{"formula": "tetragonal ZrTiNi", "sg": "P4/nmm", "xc": "PET-OMat-S (machine-learned potential)", "minimum optical phonon frequency ω_min at the Γ point (imaginary modes negative) [1/cm]": 70.89}
{"formula": "tetragonal Ga2S2Te", "sg": "I4_1md", "case": "+1.5% axial strain in the [100] direction", "xc": "DFT (r2SCAN)", "static εr": 8.4}
{"formula": "orthorhombic TaRu2", "sg": "Cmmm", "xc": "OFR2", "near-Fermi-level density of states (DOS, window half-width ≈ 0.2 eV) [states/eV per atom]": 0.964}
{"formula": "monoclinic Li2AcAlSe3S", "sg": "Cm", "xc": "SCAN+rVV10", "V/N [Å3/atom]": 22.9}